Simulation summary

DFT (LDA) run on AlPN2 [P3m1], on the lattice of AlBN2 (remark: doubtful) finished: density of electronic states g(E) within roughly 0.4 eV on either side of the Fermi level = 0.204 states/eV per atom
DFT-PBEsol run on VWO4 [Pc] finished: density of electronic states g(E) within roughly 0.4 eV on either side of the Fermi level = 0.399 states/eV per atom, spin polarisation near the Fermi level = 7.13 %, largest single-site spin moment (m_max) = 1.846 Bohr magnetons
PW91 run on RuNiAl₂ [Pmmm], ordered P4/mmm structure with 33% unlike-atom pairs finished: density of electronic states g(E) within roughly 0.4 eV on either side of the Fermi level = 0.387 states/eV per atom, energy difference ΔE with respect to the Cmmm ordered configuration = 23.62 meV/atom
PBE+D3(BJ) run on SbB₂As₃ [P6̄m2], +1% isotropic strain within the (0001) plane finished: density of electronic states g(E) within roughly 0.4 eV on either side of the Fermi level = 0.162 states/eV per atom, strain energy per atom = 3.490 meV/atom, mean in-plane stress σ∥ (positive = tensile) = 2.791 GPa